Computed values

## SrAlGe in P-6m2, (11-20) surface, 6.4 Å film
r2SCAN+SOC results
remark: doubtful
DOS near EF (about ±0.2 eV): 0.381 states/eV per atom

## TaNiSi in F-43m, neutral Ta vacancy, 24-atom cell
revPBE results
DOS near EF (about ±0.4 eV): 0.402 states/eV per atom

## zinc metatitanate (ZnTiO3) in Pna2_1, #33
MACE-MPA-0 (machine-learned potential) results
Hill shear modulus: 65.59 GPa
Young's modulus (Voigt–Reuss–Hill average): 170.0 GPa
isotropic Poisson ratio (VRH): 0.296
aggregate compressional wave velocity VP: 6.623 km s⁻¹
transverse elastic wave velocity in the polycrystal: 3.567 km s⁻¹
Debye temperature ΘD from the average sound velocity: 543.4 K

## Co2 Fe1 Pt1 in C2/m, #12
DFT (LDA) results
average electron speed at the Fermi level: 2.711 10⁵ m/s
largest atomic spin magnetic moment: 2.376 μB

## In3 Pd2 in P-3m1, #164, substitutional Zn impurity at the In site (11-fold site), 1 in 18
PET-MAD-S 1.6 (machine-learned potential) results
energy of substitution: 0.3 eV

## Lu1 Sb1 Zr1 in I4/mmm, #139, (100) surface plane, 6.4 Å film
DFT-PBE results
DOS near EF (about ±0.2 eV): 1.215 states/eV per atom

## B4PN3 in P-43m, neutral P vacancy, 64-atom cell, from the pure elements
MACE-MPA-0+D3(BJ) (machine-learned potential) results
defect formation energy: 0.7 eV

## Si3CGe2 in Cm, Al substituting for Si (site 2 of 6), 1 in 18
DFT-PBE results
energy of substitution: -0.2 eV

## alpha-LiBi, (110) surface plane, 9.4 Å film
DFT (r2SCAN) results
remark: doubtful
DOS near EF (about ±0.2 eV): 0.474 states/eV per atom

## geikielite (magnesium titanate) in R-3, #148, neutral Ti vacancy defect, 40-atom cell, from the pure elements
SevenNet-l3i5+D3(BJ) (machine-learned potential) results
defect formation energy: 15.0 eV

## ordered Hf0.5Ti0.5VO4 in C222, #21
DFT-PBE results
magnetization M: 0.2 μB per atom

## Pt1 Sn1 Te4 in C2/m, #12, (100) surface plane, 5.5 Å film
DFT-PBEsol results
remark: doubtful: the gap is so narrow that the bands may be crossed or inverted
theoretical band gap: 0.1 eV

## PtCoOSe in R3m, (11-20) surface, 7.9 Å film
DFT-PBE results
E_vac − EF: 4.9 eV

## Fe3 Ni2 Pt1 in C2/m, #12, (100) surface plane, 15.3 Å film
DFT-PBEsol results
DOS near EF (about ±0.2 eV): 0.749 states/eV per atom
spin polarization near the Fermi level: -48.76 %
largest atomic spin magnetic moment: 2.979 μB

## N3 Sc2 Y1 in I4/mmm, #139
PET-OMAD-S (machine-learned potential) results
lowest q = 0 optical phonon frequency ν_opt (minus sign if imaginary): 166.8 cm-1

## ordered Mg0.25Cd0.75O in Cm, #8, (010) surface plane, 7.1 Å film
PET-MAD-S 1.6 (machine-learned potential) results
surface energy γ: 1.0 J m⁻²